DFT results

[TPSS] Sn2S3, sheet: conduction band minimum below the vacuum level = 4.50 eV